Simulation summary

| Crystal | Case | Functional | Site spin magnetisation (Voronoi-cell integration) [electrons] | Local s-channel spin population (PAW-sphere projection) [electrons] | p-orbital spin population in the atom's PAW sphere [electrons] | Integrated d spin density inside the atomic PAW sphere [electrons] |
|---|---|---|---|---|---|---|
| baddeleyite-type HfO2 | Nb–vacancy defect pair (Nb_Hf–V_O), charge -2, spin 1/2, on the O site with 4 Hf at a mean 2.20 Å, about C1 symmetry, nucleus: Hf with 6 O at 2.01 to 2.31 Å, 3.1 Å from the atom with the most spin | hybrid DFT (HSE06) | -0.027 | -0.001 | -0.001 | -0.017 |